DFT results

Task: estimate the LDA on r²SCAN+rVV10 geometries result for a free-standing (001) slab of polar orthorhombic (Pca21) ZrO₂ with 6 cation layers (polar axis c, with 2 HF taken up on each face per 27 Å² cell, faces named by its polarization as cut) (remark: not checked against measurements; the film left that phase as it relaxed, and what it became depends on the search; sensitive to the arrangement of H).
Answer: vacuum level difference between the polar faces (positive minus negative) -0.01 eV